First-principles data

HSE06 ΔSCF on r2SCAN+rVV10 geometries run on bare (001) surface of monoclinic HfO2, surface Hf atom (bonded to 5 O, and to N of the adsorbate; 0.8 Å below the adsorbate-free surface's top heavy atom) beside intact adsorbed NH3, surface coverage 0.95 nm⁻² (remark: its lab check passed, but had no case like this; the surface is metastable, as it has a lower form; its calibration, in a metal, may not carry over; less sure for a transition metal in a compound) finished: core-level Hf 4f7/2 binding energy (from the vacuum level of the adsorbate-free surface, calibrated to one measured line) = 22.12 eV